First-principles data

r²SCAN+rVV10 shifted to the HSE06 gap run on monoclinic Cs3Nd2ErSe6 [#12] (remark: 4f levels left out) finished: energy at which direct absorption first reaches 1 per micrometre = 3.17 eV, computed absorption onset relative to the band gap = 0.60 eV, energy at which direct absorption first reaches 10 per micrometre = 3.28 eV, α_direct at λ = 589 nm = 0.00 per μm, maximum theoretical PV efficiency for a 0.5-micrometer-thick absorber (direct absorption only) = 2.5 %